DFT results

| Compound | Space group | System | Functional | Remark | Result |
|---|---|---|---|---|---|
| Ba2In4GeSn3 | No. 115 | neutral Ge_{In} center (site 1 of 3), simulation box of 30 atoms | DFT (r2SCAN) | - | average outward relaxation of the first-neighbor shell around the defect -0.101 Å; max. displacement of host atoms 0.105 Å |
| ScTi2N3(010) slab | No. 71 | d_slab = 6.4 Å | DFT (LDA) | - | electron work function 3.1 eV |
| MnPt3Sb8 | R-3 | neutral H interstitial, 24-atom cell | PBEsol+DMFT | not the ground state | highest long-lived on-site d-electron moment in the paramagnetic (PM) phase 3.004 Bohr magnetons; largest instantaneous d-electron local moment 3.232 Bohr magnetons |
| Ni6BSn2 | Fm-3m | - | DFT (PBEsol) | - | volume per atom 12 Å³ per atom |